Crystal  System  Method  Remark  Result
regular Si-Si bond with an added F atom near the Si₄O₅N₂/Si(001) interface  0.1 Å from interface 2 on the amorphous Si₄O₅N₂ side  hybrid DFT (HSE06)  one site in one model; the defect moves or rebonds away from this site; includes a wider rearrangement of the stack; its depth differs with its charge; this method missed its lab check  energy of the 0/-1 charge transition level above the valence-band maximum of silicon 0.68 eV
a Si vacancy near the interface of Al2O3 on Si(001)  3.0 Å into the Si from interface 2, the lower (001) face of Si against Al2O3, at a site bonded to 4 Si  TASK  one site in one model; one charge is only metastable; a nearby site is lower; a lower state of another sort isn't counted; the same calculation in HSE06 missed its lab check  energy of the +2/+1 charge transition level above the valence-band maximum of silicon -0.53 eV
an O vacancy with added N near the interface of SiO2 on Si(001) (model 3)  0.3 Å into the Si from interface 1  hybrid DFT (HSE06)  one site in one model; a metastable level; includes a wider rearrangement of the stack; its depth differs with its charge; this method missed its lab check  energy of the +1/0 charge transition level above the valence-band maximum of silicon 0.75 eV
S replacing Si near the interface of Si₃N₄ on Si(001)  3.3 angstroms inside the silicon from interface 1  TASK  one site in one model; the same calculation in HSE06 missed its lab check  energy of the +2/+1 charge transition level above the valence-band maximum of silicon 0.76 eV; energy of the +1/0 charge transition level above the valence-band maximum of silicon 0.95 eV
interstitial hydrogen near the interface between Si₂N₂O and Si(001)  1.3 Å into Si from interface 2, 2 Si bonds at q = +1, 1 Si bonds at q = -1  hybrid DFT (HSE06)  one site in one model; this method missed its lab check  energy of the +1/0 charge transition level above the valence-band maximum of silicon 0.86 eV; energy from the +1/0 defect level up to the conduction band minimum of silicon 0.26 eV; Et − Ev (+1/0), a-Si₂N₂O 2.64 eV; CTL (+1/0) depth below the a-Si₂N₂O CBM 2.36 eV; energy of the 0/-1 charge transition level above the valence-band maximum of silicon 0.96 eV; energy from the 0/-1 defect level up to the conduction band minimum of silicon 0.17 eV
an O vacancy with added H near the interface of Hf0.5Zr0.5O2/SiO2 on Si(001)  0.1 Å into the amorphous Hf0.5Zr0.5O2 from interface 2, the first interface of SiO2 with Hf0.5Zr0.5O2  HISS  one site in one model; the passivant doesn't stay bonded at the defect; includes a wider rearrangement of the stack; its depth differs with its charge; the same calculation in HSE06 missed its lab check  energy of the +3/+1 charge transition level above the valence-band maximum of silicon 0.88 eV
interstitial Si near the interface of HfO2/SiO2 on Si(001)  2.5 Å into the amorphous HfO2 from interface 2, the first interface of SiO2 with HfO2, bonded to 1 Hf + 3 O at charge +2, bonded to 1 Hf + 3 O at charge 0  hybrid DFT (HSE06)  one site in one model; one charge is only metastable; the glass itself may hold the carrier; includes a wider rearrangement of the stack; not converged with the cell's size; this method missed its lab check  energy of the +2/0 charge transition level above the valence-band maximum of silicon 1.32 eV; energy from the +2/0 defect level up to the conduction band minimum of silicon -0.19 eV; Et − Ev (+2/0), a-SiO₂ 4.82 eV; CTL (+2/0) depth below the a-SiO₂ CBM 2.65 eV; Et − Ev (+2/0), a-HfO₂ 4.51 eV; CTL (+2/0) depth below the a-HfO₂ CBM 1.04 eV
Si dangling bond (Si_3≡Si•) with added S near the HfO₂/Si(001) interface  in the silicon, 0.6 Å away from interface 1 with HfO₂, top (001) face  hybrid DFT (HSE06)  one site in one model; one charge is only metastable; a lower structure may be missing; the passivant also bonds to other atoms; the defect moves or rebonds away from this site; a nearby site is lower; a lower state of another sort isn't counted; its depth differs with its charge; this method missed its lab check  energy of the 0/-1 charge transition level above the valence-band maximum of silicon 1.22 eV